At the PBEsol level, NiRhFeMo [I-4m2] shows a lattice constant a of 3.642 Å, a lattice constant c of 7.533 Å, a density of 10.42 g/cm³, a mean distance to the nearest neighbour of 2.575 Å and a shortest distance between two atoms of 2.575 Å.
According to r2SCAN, La4Ag3Au [P4/mmm] has a lattice constant a of 3.806 Å, a lattice constant c of 15.19 Å, a density of 8.126 g/cm³, a mean distance to the nearest neighbour of 3.273 Å and a mean distance from Au to its 8 nearest neighbours of 3.253 Å.
According to r2SCAN, Al4PAsSb2 [I-4] has a lattice constant a of 5.879 Å and a lattice constant c of 11.69 Å.
At the HSE06 level, Cs3F2Cl [P-3m1] shows a lattice constant a of 4.482 Å, a lattice constant c of 11.16 Å, a density of 4.036 g/cm³, a mean distance to the nearest neighbour of 3.137 Å and a shortest distance between two atoms of 3.080 Å.
According to HSE06, Sc substituting for Lu (Sc_Lu) in thortveitite-type Lu2Si2O7 (x_Sc = 16.7%) has a lattice constant a of 6.720 Å, a lattice constant b of 8.804 Å, a lattice constant c of 4.720 Å, a mean distance from the doped site to its 6 nearest neighbours of 2.128 Å and a change in volume per atom of -1.667 %.
At the r2SCAN level, In substituting for Ge (3-fold site) in Ca3Pt2Rh2Ge4 [C2/m] (1 in 12) shows a lattice constant a of 5.909 Å, a lattice constant b of 25.12 Å, a lattice constant c of 4.130 Å, a mean distance from the doped site to its 3 nearest neighbours of 2.632 Å and a change in volume per atom of 1.160 %.
At the HSE06 level, Sr substituting for Cd (Sr_Cd) in zinc-blende CdSe (1/16 substitution) shows a lattice constant a of 6.191 Å, a mean distance from the doped site to its 4 nearest neighbours of 2.944 Å and a change in volume per atom of 2.310 %.
According to r2SCAN, W substituting for Nb (W_Nb) (site 2 of 3) in ordered Ta0.25Nb0.75N [Amm2] (1/9 substitution) has a lattice constant a of 2.942 Å, a lattice constant b of 5.746 Å, a lattice constant c of 10.19 Å, a mean distance from the doped site to its 6 nearest neighbours of 2.199 Å and a change in volume per atom of -0.662 %.